Calculated properties

Ta₂N [P3̄1m], Sn in solid solution, element-rich limits at μi = μi(pure element) or where a vacancy formation energy reaches zero, other compounds neglected; optB86b-vdW on r2SCAN geometries (remark: the same calculation in r2SCAN missed its lab check; this route is in doubt); activation energy for Ta-vacancy-mediated diffusion at equilibrium under Ta-rich conditions, referenced to the most stable site 5.93 eV; equilibrium activation energy Q for diffusion via Ta vacancies in the N-rich limit, measured from its lowest-energy site 4.39 eV